Simulation summary

aqueous [Ge(H2O)4]²⁺, distorted seesaw, singlet | B3LYP-D4/C-PCM with no outer waters | minimum Ge–O(H2O) bond distance 2.044 Å | longest Ge–O(H2O) bond 2.273 Å